{"formula": "trigonal tellurium (Te)", "sg": "P3₁21", "case": "Sn_{Te}, 1 in 27", "xc": "vdW-DF", "remark": "doubtful: it includes the strain energy of another functional's geometry", "substitution energy E_sub [eV]": 0.2}